{"compound": "cubic Pt", "space_group": "Fm-3m", "system": "interstitial B atom (B_i), under 1 bar each of B2H6 and H2, if no compound forms", "method": "PBEsol on rescaled r2SCAN geometries", "remark": "the same calculation in r2SCAN missed its lab check on heats of solution; run without spin, though r2SCAN would give the crystal moments; beyond the dilute limit, so only a formal value", "common logarithm of the equilibrium B-to-host atom ratio in solid solution at 100 °C": 9.6, "common logarithm of the equilibrium B-to-host atom ratio in solid solution at 400 °C": 7.6, "common logarithm of the equilibrium B-to-host atom ratio in solid solution at 800 °C": 6.8}
{"compound": "bare NiAl(110)", "system": "C atom (bonded to 2 H, N and C; one of 2 alike) of intact adsorbed SiH3(NEt2), coverage 1.08 per nm²", "method": "r2SCAN on r2SCAN+rVV10 geometries", "ground-state q_Bader(C) [e]": 0.33}
{"compound": "gas-phase electron–GeHBr3 collision process yielding the GeHBr2⁺ fragment ion, a neutral Br atom and 2 free electrons", "method": "B2GP-PLYP-D3(BJ)//ωB97X-D3(BJ)", "remark": "not checked against measurements", "thermochemical threshold at 0 K [eV]": 11.17}
{"compound": "amorphous Si3N4 film surface with NH2 and NH site densities of 4.3 and 4.3 nm⁻², respectively", "system": "reaction [C5H7O2]* + TiCl4 → Cl* + [C5H7O2]TiCl3 at a full inhibitor layer of acetylacetone (enol) (bound by Hacac + NH2* → C5H7O2* + NH3; 3.4 per nm²), 1.16 nm² cell", "method": "optB88-vdW//r2SCAN+rVV10", "remark": "not checked against measurements; a higher saddle may lie on the way; its edge-sharing tetrahedra may be unusually reactive; one patch of a glass that a learned potential made; the slab has a lower form", "transition-state energy relative to the separated reactants [eV]": 2.29, "surface reaction barrier starting from the adsorbed state [eV]": 3.38}
{"compound": "monoclinic (P21/c) ZrO2 with Mg on 3.12% of the cation sites and compensating vacancies on 1.56% of the O sites", "system": "clamped to the polar phase's (001) plane at +2% biaxial strain, in its own lowest orientation, one quasi-random Zr31MgO63 cell", "method": "r2SCAN+rVV10", "remark": "not checked against measurements", "orientationally averaged static dielectric constant, clamped cell": 19.2, "out-of-plane static dielectric constant at constant strain, long and twofold axes lying in the film plane": 21.3, "ε_∞ (mean)": 4.78, "lowest eigenvalue of the clamped static dielectric tensor": 16.4, "intermediate principal component of the static permittivity tensor (clamped)": 19.7, "largest principal static dielectric constant at fixed strain": 21.3}
{"compound": "gas-phase reaction Ga(NEtMe) → GaH + MeN=CHMe", "method": "transition-state theory on ωB97M-V//PBE0-D3(BJ)", "remark": "not checked against measurements; the saddle lies below the separated products", "log10[k∞(200 °C)/s⁻¹]": -1.7, "log10[k∞(300 °C)/s⁻¹]": 1.0, "log10[k∞(400 °C)/s⁻¹]": 3.0}
{"compound": "amorphous InGaZnO4 with a low mass density of 5.24 g cm⁻³", "system": "O atom (neighbours Ga at 1.82 Å (which has 4 O), Zn at 1.90 Å (4 O), In at 2.15 Å (5 O); 2.56 Å from the defect) at interstitial H (charge 0; as H on metal; nearest metals Zn at 1.8 Å, In at 2.7 Å, In at 3.0 Å, Zn at 3.4 Å and Zn at 3.5 Å)", "method": "r2SCAN", "remark": "a learned potential made the glass; this form is never the stable one in HSE06", "s-orbital spin population in the atom's PAW sphere [electrons]": 0.005, "p-projected spin density integrated over the atomic PAW sphere [electrons]": 0.084}
{"compound": "an isolated pair of neutral Na and Au atoms", "system": "lowest electronic state found, relative to the separate atoms", "method": "scalar-relativistic MP2", "remark": "not checked against measurements", "two-body interaction energy at 1.1 Å separation [eV]": 69.12, "two-body interaction energy at 1.2 Å separation [eV]": 44.62, "two-body interaction energy at 1.4 Å separation [eV]": 17.90, "two-body interaction energy at 1.5 Å separation [eV]": 11.05, "two-body interaction energy at 1.6 Å separation [eV]": 6.499, "two-body interaction energy at 1.8 Å separation [eV]": 1.358}
{"compound": "gas-phase dissociative electron attachment e⁻ + MoCl3(PMe3) → MoCl3⁻ + PMe3", "method": "ωB97M-V//ωB97X-D3(BJ)", "remark": "not checked against measurements; a ground state's spin is unsure", "thermochemical threshold at 0 K [eV]": -1.07}
{"compound": "gas-phase reaction In(NH2)(NMe2)2 → In(NMe2)2 + NH2", "method": "PBE0-D3(BJ)", "remark": "not checked against measurements", "bond dissociation enthalpy, ΔH_298 [kJ/mol]": 273.3, "ΔS of reaction at T = 298 K and p = 1 bar [J/(mol K)]": 138}
{"compound": "hydroxylated (101) surface of α-cristobalite SiO2, 4.9 OH nm⁻², all single silanols", "system": "reaction O-ZrCl3* + H2O → O-ZrCl2(OH)* + HCl (co-reactant's ligand exchange; following O-H* + ZrCl4 → O-ZrCl3* + HCl; the grafted Zr is bonded to one O and one OH of the surface), 1.63 nm² cell", "method": "transition-state theory on HSE06-D3(BJ)//r2SCAN+rVV10", "remark": "r2SCAN+rVV10 missed its lab check on barriers; the products lie above the transition state", "base-10 logarithm of the rate constant (s⁻¹) at 400 °C, with the adsorbed state as the initial state": 6.9}
{"compound": "anatase O2Ti", "space_group": "I41/amd", "system": "Ce-for-Ti substitution (Ce_Ti)", "method": "r2SCAN with HSE06 band edges", "remark": "a further charge may be stable; not checked against measurements", "lowest value of q among the stable charge states [e]": 0.00}